Simulation summary

## low-density a-InGaZnO<sub>4</sub> (ρ = 4.75 g/cm³), Ga atom (bonded to 5 O; to 4 O without the defect; 2.75 Å from the defect) at an O vacancy (charge +2; the missing O was bonded to 1 In and 2 Ga; nearest metals In at 2.0 Å, Ga at 2.7 Å, Ga at 3.0 Å, Ga at 3.2 Å and Ga at 3.7 Å)
DFT-r2SCAN results
remark: not checked against measurements; a learned potential made the glass; includes a lasting rearrangement of the glass; without the cell's charged background, about 0.2 eV higher per unit of positive charge; with the core hole its sign may differ
initial-state Ga 1s binding-energy shift (relative to its element's mean in the defect-free film): 0.15 eV
initial-state Ga 1s binding-energy shift (relative to the same atom without the defect): -0.08 eV

## amorphous In-Ga-Zn oxide (In:Ga:Zn = 1:3:2), Ga atom (bonded to 3 O and 1 H; to 4 O without the defect; 1.74 Å from the defect) at an O vacancy holding one H (charge +1; as H on metal; the missing O was bonded to 1 In and 2 Ga; nearest metals Ga at 1.9 Å, Ga at 1.9 Å, In at 2.7 Å, Zn at 3.4 Å and In at 3.5 Å)
DFT-r2SCAN results
remark: not checked against measurements; a learned potential made the glass; without the cell's charged background, about 0.2 eV higher per unit of positive charge; with the core hole its sign may differ
initial-state Ga 1s binding-energy shift (relative to its element's mean in the defect-free film): 0.95 eV
initial-state Ga 1s binding-energy shift (relative to the same atom without the defect): 0.65 eV

## amorphous InGaO_x (In/Ga = 1/1), Ga atom (bonded to 5 O; 3.16 Å from the defect) at an O vacancy (charge +2; the missing O was bonded to 1 In and 2 Ga; nearest metals Ga at 1.7 Å, Ga at 1.8 Å, In at 2.1 Å, Ga at 3.0 Å and Ga at 3.2 Å)
DFT-r2SCAN results
remark: not checked against measurements; a learned potential made the glass; without the cell's charged background, about 0.2 eV higher per unit of positive charge; with the core hole its sign may differ
initial-state Ga 1s binding-energy shift (relative to its element's mean in the defect-free film): 0.05 eV
initial-state Ga 1s binding-energy shift (relative to the same atom without the defect): -0.18 eV

## amorphous Ga2O3, Ga atom (bonded to 5 O; 2.69 Å from the defect) at an O vacancy (charge +2; the missing O was bonded to 3 Ga; nearest metals Ga at 2.2 Å, Ga at 2.3 Å, Ga at 2.7 Å, Ga at 3.3 Å and Ga at 3.8 Å)
DFT-r2SCAN results
remark: not checked against measurements; a learned potential made the glass; without the cell's charged background, about 0.2 eV higher per unit of positive charge; with the core hole its sign may differ
initial-state Ga 1s binding-energy shift (relative to its element's mean in the defect-free film): 0.51 eV
initial-state Ga 1s binding-energy shift (relative to the same atom without the defect): 0.65 eV

## amorphous GaZnO_x (Ga/Zn = 5/1), Ga atom (bonded to 4 O; 3.94 Å from the defect) at interstitial H (charge -1; as a hydroxyl; nearest metals Zn at 2.4 Å, Ga at 2.4 Å, Ga at 2.9 Å, Ga at 3.1 Å and Ga at 3.6 Å)
DFT-r2SCAN results
remark: not checked against measurements; a learned potential made the glass; metals trap two of the electrons, and in HSE06 such forms are almost never as stable as charge +1; includes a lasting rearrangement of the glass; without the cell's charged background, about 0.2 eV higher per unit of positive charge; with the core hole its sign may differ
initial-state Ga 1s binding-energy shift (relative to its element's mean in the defect-free film): 0.21 eV
initial-state Ga 1s binding-energy shift (relative to the same atom without the defect): 0.11 eV

## amorphous In-Ga-Zn oxide (In:Ga:Zn = 2:3:1), Ga atom (neighbours O at 1.87, 1.89, 1.91, 1.93 and 2.00 Å; nearest metal Ga at 2.84 Å; 2.24 Å from the defect) at an O vacancy (charge +2; the missing O was bonded to 1 In and 2 Ga; nearest metals In at 2.2 Å, Ga at 2.2 Å, Ga at 2.3 Å, In at 3.4 Å and Zn at 3.4 Å)
DFT-r2SCAN results
remark: not checked against measurements; a learned potential made the glass; without the cell's charged background, about 0.2 eV higher per unit of positive charge; with the core hole its sign may differ
initial-state Ga 1s binding-energy shift (relative to its element's mean in the defect-free film): 0.47 eV
initial-state Ga 1s binding-energy shift (relative to the same atom without the defect): 0.71 eV

## amorphous indium gallium zinc oxide with an atomic ratio of In:Ga:Zn = 4:2:3, Ga atom (bonded to 4 O; 3.72 Å from the defect) at interstitial H (charge +1; as a hydroxyl; nearest metals Zn at 2.3 Å, Zn at 2.4 Å, In at 2.7 Å, In at 2.8 Å and Ga at 2.9 Å)
DFT-r2SCAN results
remark: not checked against measurements; a learned potential made the glass; the structure isn't a minimum in HSE06; includes a lasting rearrangement of the glass; without the cell's charged background, about 0.2 eV higher per unit of positive charge; with the core hole its sign may differ
initial-state Ga 1s binding-energy shift (relative to its element's mean in the defect-free film): -0.39 eV
initial-state Ga 1s binding-energy shift (relative to the same atom without the defect): -0.05 eV

## amorphous InGaO_x (In/Ga = 1/5), Ga atom (bonded to 5 O and 1 H; to 5 O without the defect; 2.03 Å from the defect) at interstitial H (charge -1; as H on metal; nearest metals Ga at 1.6 Å, Ga at 2.0 Å, Ga at 2.4 Å, In at 3.1 Å and Ga at 3.2 Å)
DFT-r2SCAN results
remark: not checked against measurements; a learned potential made the glass; usually not the lowest form at this charge; without the cell's charged background, about 0.2 eV higher per unit of positive charge; with the core hole its sign may differ
initial-state Ga 1s binding-energy shift (relative to its element's mean in the defect-free film): -0.14 eV
initial-state Ga 1s binding-energy shift (relative to the same atom without the defect): -0.10 eV